Al(H2PO4)3 (R3c): theory against experiment

Density. Measurements give 2.19 g/cm³ (hexagonal, anhydrous). Calculations give 2.21 g/cm³ with r²SCAN+rVV10.